First-principles data

crystal; space group; functional; electrons per atom (filled shells, Cl 3p); band centre from the valence band top (filled shells, Cl 3p) [eV]
BeCl2; I4_1/acd; DFT (r2SCAN); 5.3; -1.54